Simulation summary

At the r2SCAN+U+rVV10 level, V₂Fr₃Br₉ (P6₃/mmc) shows a ΔEf of -1.53 eV per atom.
According to r2SCAN, Zr₃O₃N₂ (Cmc2₁) (remark: signs depend on the cell's orientation) has a piezoelectric strain constant d15 of 3.2 pC/N, a piezoelectric strain constant d24 of 0.9 pC/N, a piezoelectric strain constant d31 of 1.1 pC/N, a piezoelectric strain constant d32 of -0.5 pC/N and a piezoelectric strain constant d33 of 1.9 pC/N.
At the r2SCAN level, Ba2HfTiS6 (Fm-3m) (remark: has imaginary modes) shows a min. phonon freq. (imag. as negative) of -87 cm⁻¹ and a highest phonon frequency ω_max of 453 cm⁻¹.
At the r2SCAN+U level, MoCrSr₄O₈ (C2/m) (calculated at 300 K) shows an intragrain lattice thermal conductivity along a for a grain size of 100 nm of 4.2 W/m·K, an intragrain lattice thermal conductivity along b for a grain size of 100 nm of 3.3 W/m·K and a phonon thermal conductivity in the c direction inside one 100 nm grain of 4.1 W/m·K.
According to HSE06 + SOC, holes in Ba2SeO5 (I4mm) (remark: The holes are so heavy that they may hop rather than move in bands, which the calculation assumes) has a S (300 K, doping 1e+18 cm⁻³) of 727 μV/K, a S (300 K, doping 1e+19 cm⁻³) of 529 μV/K, a S (300 K, doping 1e+20 cm⁻³) of 334 μV/K and a S (300 K, doping 1e+21 cm⁻³) of 160 μV/K.
According to HSE06 + SOC, CB electrons in PdSrF₄ (I4/mcm) has a S (300 K, doping 1e+18 cm⁻³) of -647 μV/K, a S (300 K, doping 1e+19 cm⁻³) of -449 μV/K, a S (300 K, doping 1e+20 cm⁻³) of -257 μV/K and a S (300 K, doping 1e+21 cm⁻³) of -102 μV/K.
At the HSE06 + SOC level, holes in Ba₄Te₂SeS (P2/m) shows a S (900 K, doping 1e+18 cm⁻³) of 637 μV/K, a S (900 K, doping 1e+19 cm⁻³) of 441 μV/K, a S (900 K, doping 1e+20 cm⁻³) of 257 μV/K and a S (900 K, doping 1e+21 cm⁻³) of 120 μV/K.
At the r2SCAN level, ZnYAsO (P4/nmm) (calculated at 300 K) shows a median vg (heat carriers, highest-κ direction) of 2.1 km/s and a median lifetime of phonons carrying heat along the best-conducting direction of 5.0 ps.